First-principles data

Formula & System & Theory & Remark & E_vac(P+ face) − E_vac(P− face) [eV] \\
\hline
Pca2_1 Hf0.5Zr0.5O2 (011) slab in vacuum (5 cation layers) & spontaneous polarization along c, Hf/Zr/Hf/Zr plane sequence, bare slab & PBEsol on r²SCAN+rVV10 geometries & not checked against measurements; it may have no barrier to the lower form; only metastable & -1.30 \\